Calculated properties

methylated amorphous SiO2 with 2.8 Si-CH3/nm² and 1.4 OH/nm² (model of SiOCH), reaction OH* + OctSH → C8H17S* + H2O (OctSH = 1-octanethiol), 2.90 nm² cell by r2SCAN+rVV10 (remark: one patch of a glass that a learned potential made; the slab may have a lower form) -> d(Si–S) of the new bond in the product 2.10 angstrom
NH2/NH-terminated β-Si3N4(0001) (6.0 NH2/nm², 6.0 NH/nm²), etch step (*N)2SiF2 + H2S(g) → (*N)SiF2(SH) + *NH (H2S breaking the Si-N back bond; once the site has reacted with 1 HF; the site also has a dative bond to *NH2), 1.50 nm² cell by r2SCAN+rVV10 -> d(Si–S) of the new bond in the product 2.28 angstrom, d(N–H) of the new bond in the product 1.01 angstrom